Computed values

AsIn8N7 in Pm, monoclinic, neutral nitrogen vacancy defect (v_N) (site 2 of 7), simulation box of 32 atoms; DFT (PBEsol); density of states within about 0.4 eV of the Fermi energy 0.134 states/eV per atom